First-principles data

With DFT (r2SCAN), we obtain for AgSnBi2Te4 in P2/m (at 4 GPa) a density of states N(E) averaged over approximately EF ± 0.2 eV of 0.571 states/eV per atom. Calculations on AlPRb in C2/m with DFT (r2SCAN) yield an electron effective mass of 0.48 m₀.